Calculated properties

| compound | method | remark | activation energy for passing through the sheet from above, starting from the landing site [eV] | penetration barrier from below, relative to the landing site [eV] |
|---|---|---|---|---|
| one Mo atom on free-standing monolayer 1H-WS2 with two neighbouring S vacancies in the upper face | HSE06+rVV10 on r2SCAN+rVV10 geometries | not checked against measurements; assumes that the spin changes freely | 4.28 | 1.78 |